{"compound": "non-crystalline Al2O3 confined between the (001) faces of two TaN electrodes", "system": "Ta atom (bonded to 6 N at 2.05 to 2.29 Å and 2 Ta at 2.74 to 2.79 Å; 4.2 Å into the electrode from the electrode's outer plane) in a stack", "method": "r2SCAN ΔSCF", "remark": "atoms' shifts narrowly missed their lab check; one small model of the interface; the stack has a lower, rebuilt form", "shift in Ta 4f core-electron binding energy (CEBE) on going from TaF5 gas (vacuum-level zero) to the solid (Fermi-level zero) [eV]": -12.24, "Ta 4f BE shift vs. the electrode-interior average [eV]": -0.47}
{"compound": "TiN(001)/a-Ta2O5/TiN(001) MIM structure with 5.2 added oxygen atoms per nm²", "system": "Ta atom (bonded to 1 N at 1.88 Å and 4 O at 1.90 to 2.04 Å; bonded to the added N; 3.8 Å into the amorphous Ta2O5 from the electrode's outer plane) at N on O's site (2.0 Å into the amorphous Ta2O5 from the electrode's outer plane) in a stack", "method": "PBEsol ΔSCF on r2SCAN geometries", "remark": "atoms' shifts narrowly missed their lab check; one small model of the interface; the oxide's binding energies are probably too high", "shift in Ta 4f core-electron binding energy (CEBE) on going from TaF5 gas (vacuum-level zero) to the solid (Fermi-level zero) [eV]": -10.57}